Simulation summary

Formula & System & Method & Remark & Core-electron binding energy shift ΔCEBE of In 3d from the In mean in the defect-free film [eV] \\
\hline
low-density amorphous InGaZnO$_{4}$ (5.24 g/cm³) & In atom (with a share of the trapped electrons; neighbours O at 2.09, 2.18, 2.19 and 2.19 Å; nearest metal In at 2.86 Å; 2.59 Å from the defect) at interstitial H (charge -1; as a hydroxyl; nearest metals In at 2.6 Å, Zn at 2.6 Å, Ga at 3.0 Å, Ga at 3.0 Å and Ga at 3.1 Å) & HSE06 ΔSCF on r2SCAN geometries & not checked against measurements; a learned potential made the glass; metals trap two of the electrons, and in HSE06 such forms are almost never as stable as charge +1; without the cell's charged background, about 0.2 eV higher per unit of positive charge & -0.45 \\